Simulation summary

Na2CeUS4 (No. 10)
functional: r²SCAN
E_f: -1.93 eV atom⁻¹

Tl2NiCrF6 (No. 139)
functional: r2SCAN+U
unsigned on-site spin magnetic moment (Ni, w/ SOC): 1.72 μB
unsigned on-site spin magnetic moment (Cr, w/ SOC): 3.12 μB

Pd12Pt3Au (P4/mmm)
functional: r²SCAN
unsigned on-site spin magnetic moment (Pd, w/ SOC): 0.27 μB
unsigned on-site spin magnetic moment (Pt, w/ SOC): 0.30 μB
net spin moment μ_S from a spin-orbit calculation: 3.96 μB per formula unit

Rb3Bi2PuTe6 (No. 12)
functional: HSE06
calculated E_g: 2.26 eV

SrRhBi (No. 11)
functional: r2SCAN+rVV10
mean net atomic charge of Sr from Bader analysis: 1.38 e
mean net atomic charge of Rh from Bader analysis: -0.83 e
mean net atomic charge of Bi from Bader analysis: -0.55 e

CuSbTeO6 (No. 163)
functional: r2SCAN+U
Cu 3d contribution to N(E_F) in states per eV per Cu atom: 0.37
Sb 5s contribution to N(E_F) in states per eV per Sb atom: 0.001
Sb 5p contribution to N(E_F) in states per eV per Sb atom: 0.001
Te 5s contribution to N(E_F) in states per eV per Te atom: 0.001
Te 5p contribution to N(E_F) in states per eV per Te atom: 0.001
O 2p contribution to N(E_F) in states per eV per O atom: 0.012

CdC4N2H4Cl2 (No. 12)
functional: r2SCAN+rVV10
conduction-band effective mass: 1.90 m_e

Ni2RuRh (I-4m2)
functional: r²SCAN
CIE L*: 91
redness (a*): -1
b* value: 3
chroma C*: 3

Ce2(C3H2O6)3·6H2O (R32)
functional: r2SCAN+rVV10 shifted to the HSE06 gap
long-wavelength refractive index: 1.51
ion-clamped dielectric constant: 2.27
refractive index at a wavelength of 589 nm: 1.52
double refraction at long wavelengths: 0.035
birefringence (λ = 589 nm): 0.037
Abbe number V_d: 71

Pt2ZnAl (P4/mmm)
functional: r²SCAN
imaginary part of the interband dielectric function at 0.5 eV: 18
imaginary part of the interband dielectric function at 0.75 eV: 14
imaginary part of the interband dielectric function at 1 eV: 14
imaginary part of the interband dielectric function at 1.25 eV: 13
imaginary part of the interband dielectric function at 1.5 eV: 11
imaginary part of the interband dielectric function at 2 eV: 8.8

Y3ReB7 (No. 63)
functional: r²SCAN
absorption cross section per particle volume (C_abs/V) for a small sphere immersed in water, 400 to 700 nm: 12 μm²/μm³
absorption cross section per particle volume (C_abs/V) for a small sphere immersed in water, 700 to 1350 nm: 5.8 μm²/μm³

Li3LuSb2 (No. 164)
functional: r²SCAN
Sb 5p-band center vs. VBM (occupied states): -2.84 eV

InAs3 (R-3m)
functional: r²SCAN
plasma energy ħω_p: 2.60 eV
square root of the mean-square Fermi velocity: 5.51 ×10⁵ m/s
ρλ: 46.1 ×10⁻¹⁶ Ω m²
smallest intraband plasma frequency: 2.31 eV
maximum Drude plasma frequency: 2.73 eV
resistivity × MFP along the best axis: 40.9 ×10⁻¹⁶ Ω m²

Pt6CuZn5 (No. 71)
functional: r²SCAN
platinum 5d occupation number per atom: 9.3
occupied Pt 5d band centre relative to E_F: -3.26 eV
copper 3d occupation number per atom: 9.8
occupied Cu 3d band centre relative to E_F: -2.43 eV
zinc 3d occupation number per atom: 10
occupied Zn 3d band centre relative to E_F: -7.31 eV

BaAl2GeO6 (No. 15)
functional: r²SCAN
electric field gradient V_zz at Ba: 10.0 ×10²¹ V/m²
EFG asymmetry (Ba): 0.58
magnitude of the Ba quadrupole coupling constant: 57.1 MHz
maximum barium nuclear quadrupole resonance (NQR) frequency: 30.1 MHz
electric field gradient V_zz at Al: 1.89 ×10²¹ V/m²
EFG asymmetry (Al): 0.82

YInTeO6 (P-31c)
functional: r2SCAN shifted to the HSE06 gap
long-wavelength refractive index: 1.87
ion-clamped dielectric constant: 3.50
refractive index at a wavelength of 589 nm: 1.90
double refraction at long wavelengths: 0.049
birefringence (λ = 589 nm): 0.050
Abbe number V_d: 45